DFT results

formula, system, functional, charge on the Y atom from Hirshfeld population analysis (HPA) [e], Hirshfeld atomic spin population of yttrium
gaseous YCp2H⁺, "doublet, rearranged, cation of: bis(cyclopentadienyl)hydridoyttrium", ωB97X-D3(BJ), 0.77, 0.29
gaseous YH(OiPr)2⁺, "doublet, rearranged, cation of: hydridodiisopropoxoyttrium", ωB97X-D3(BJ), 0.78, 0.95